Calculations on a surface Al atom (bonded to 3 O, and to C of the adsorbate; 0.3 Å above the adsorbate-free surface's top heavy atom) beside intact adsorbed Pt(MeCp)Me3 on clean α-Al2O3(0001) (surface coverage 0.73 nm⁻²) with PBEsol ΔSCF on r²SCAN+rVV10 geometries (remark: its lab check passed, but had no case like this) yield a binding energy offset of the aluminum 2p3/2 photoemission peak from the substrate's own peak of -0.43 eV.